First-principles data

## Ni3AlAg2Cu9 [#8]
HISS results
magnetization M: 0.18 μ_B/atom

## Ti2RuFe2IrZnGa [#24]
DFT (r2SCAN) results
magnetization M: 0.27 μ_B/atom